Calculated properties

[GGA-PBE] SrPbZrNbO₆ in No. 10 (remark: doubtful: it includes the strain energy of another functional's geometry): energy of mixing from Sr2ZrNbO6 and Pb2ZrNbO6 in the P4/m structure = 1.924 meV/atom